Simulation summary

r2SCAN predicts that BrLa$_{3}$O$_{4}$ (space group Cmcm, no. 63) (evaluated at temperature T = 600 K) has a lattice thermal conductivity within one 100 nm grain (a) of 2.0 W/(m K), a lattice thermal conductivity within one 100 nm grain (b) of 0.97 W/(m K) and a lattice thermal conductivity within one 100 nm grain (c) of 1.7 W/(m K).
r2SCAN+rVV10 predicts that BaINSr (space group R-3m, no. 166) (evaluated at temperature T = 300 K) has a lattice thermal conductivity within one 100 nm grain (a) of 2.0 W/(m K), a lattice thermal conductivity within one 100 nm grain (b) of 2.0 W/(m K) and a lattice thermal conductivity within one 100 nm grain (c) of 1.3 W/(m K).
r2SCAN predicts that orthorhombic perovskite O$_{3}$SrTc (space group Pnma, no. 62) (evaluated at temperature T = 300 K) has a lattice thermal conductivity within one 100 nm grain (a) of 4.2 W/(m K), a lattice thermal conductivity within one 100 nm grain (b) of 3.6 W/(m K) and a lattice thermal conductivity within one 100 nm grain (c) of 3.9 W/(m K).
r2SCAN+U gives Mn2VO5 (space group C2/c) (at 600 K) a lattice thermal conductivity within one 100 nm grain (a) of 2.7 W/(m K), a lattice thermal conductivity within one 100 nm grain (b) of 1.8 W/(m K) and a lattice thermal conductivity within one 100 nm grain (c) of 1.9 W/(m K).
r2SCAN predicts that N$_{2}$SeTh$_{2}$ (space group P-3m1, no. 164) (evaluated at temperature T = 600 K) has a lattice thermal conductivity within one 100 nm grain (a) of 6.4 W/(m K), a lattice thermal conductivity within one 100 nm grain (b) of 6.4 W/(m K) and a lattice thermal conductivity within one 100 nm grain (c) of 2.6 W/(m K).
r2SCAN gives CuSiAsS (space group R3m) (at 300 K) a lattice thermal conductivity within one 100 nm grain (a) of 7.9 W/(m K), a lattice thermal conductivity within one 100 nm grain (b) of 7.9 W/(m K) and a lattice thermal conductivity within one 100 nm grain (c) of 3.8 W/(m K).
r2SCAN predicts that HgO$_{4}$W (space group C2/c, no. 15) (evaluated at temperature T = 300 K) has a lattice thermal conductivity within one 100 nm grain (a) of 3.1 W/(m K), a lattice thermal conductivity within one 100 nm grain (b) of 1.2 W/(m K) and a lattice thermal conductivity within one 100 nm grain (c) of 2.9 W/(m K).
r2SCAN+rVV10 gives PdSe$_{2}$ (space group P2$_{1}$/c, no. 14) (evaluated at temperature T = 600 K) a lattice thermal conductivity within one 100 nm grain (a) of 1.3 W/(m K), a lattice thermal conductivity within one 100 nm grain (b) of 4.0 W/(m K) and a lattice thermal conductivity within one 100 nm grain (c) of 6.0 W/(m K).
r2SCAN predicts that BaCuO$_{6}$Te$_{2}$ (space group C2/c, no. 15) (evaluated at temperature T = 600 K) has a lattice thermal conductivity within one 100 nm grain (a) of 0.66 W/(m K), a lattice thermal conductivity within one 100 nm grain (b) of 1.2 W/(m K) and a lattice thermal conductivity within one 100 nm grain (c) of 1.0 W/(m K).
r2SCAN+U predicts that CaNiGe2O6 (space group C2/c) (at 600 K) has a lattice thermal conductivity within one 100 nm grain (a) of 2.4 W/(m K), a lattice thermal conductivity within one 100 nm grain (b) of 2.2 W/(m K) and a lattice thermal conductivity within one 100 nm grain (c) of 3.3 W/(m K).
r2SCAN+U predicts that CoMgO$_{4}$Sn (space group Imma, no. 74) (evaluated at temperature T = 300 K) has a lattice thermal conductivity within one 100 nm grain (a) of 8.2 W/(m K), a lattice thermal conductivity within one 100 nm grain (b) of 11 W/(m K) and a lattice thermal conductivity within one 100 nm grain (c) of 7.8 W/(m K).
r2SCAN+rVV10 predicts that Se$_{2}$TlTm (space group R-3m, no. 166) (evaluated at temperature T = 600 K) has a lattice thermal conductivity within one 100 nm grain (a) of 0.72 W/(m K), a lattice thermal conductivity within one 100 nm grain (b) of 0.72 W/(m K) and a lattice thermal conductivity within one 100 nm grain (c) of 0.48 W/(m K).